Simulation summary

Task: estimate the PBEsol result for N2 Ti1 Zr1 in P4/mmm (pressurized to 3 GPa).
Answer: change in volume -1.057 %

Q: What does SevenNet-0 (machine-learned potential) give for Al4 C4 Nb1 in P-3m1?
A: The lowest optical phonon at the zone centre (negative if imaginary) is 60.39 cm⁻¹.

Task: estimate the PBE result for Co1 Ru1 Si2 Zr1 in I-4m2.
Answer: formation energy -0.78 eV per atom

Task: estimate the PBE result for Co1 Rh1 in C2/m.
Answer: magnetic moment 1.06 μB per atom

Q: What does CHGNet 0.3.0+D3(BJ) (machine-learned potential) give for Al3 O6 Sc1 in Cm ((100)-plane biaxial strain: +1%, cell clamped out of plane)?
A: The energy relative to the unstrained cell is 2.283 meV/atom and the mean in-plane stress, positive in tension is 3.568 GPa.

Task: estimate the r2SCAN result for Cd1 Eu6 In1 in P-6m2 (remark: doubtful: it includes the strain energy of another functional's geometry).
Answer: formation energy -0.26 eV per atom

Q: What does PBEsol give for Al2 Ir1 in P4/mmm?
A: The density of states within about 0.2 eV of the Fermi level is 0.326 states/eV per atom and the mean Fermi velocity is 8.420 10⁵ m/s.

Q: What does rev-vdW-DF2 give for C1 Si1 in P-6m2 (biaxially strained by +3.6% in the (0001) plane)?
A: The electron effective mass is 0.35 electron masses.
As measured, unstrained C1 Si1 (alpha, wurtzite, P63mc) has an electron mass of 0.6 m_e (300 K).

Q: What does PBEsol give for Cu1 Fe1 Se2 in P-42m (biaxially strained by +3% in the (001) plane)?
A: The strain normal to the (001) plane is -2.395 %.

Q: What does SevenNet-0 (machine-learned potential) give for In2GeS in R3m?
A: The shear modulus (Hill average) is 9.23 GPa, the Young's modulus (Hill average) is 25.57 GPa, the elastic constant C11 is 46.88 GPa, the elastic constant C12 is 32.44 GPa, the elastic constant C13 is 29.76 GPa and the elastic constant C33 is 58.77 GPa.

Task: estimate the LDA result for ScBiMn2O6 in R3.
Answer: largest spin moment on one atom 4.198 μB

Q: What does SCAN give for hexagonal MnFeP in P-62m (remark: doubtful: it includes the strain energy of another functional's geometry)?
A: The formation energy is -0.59 eV per atom.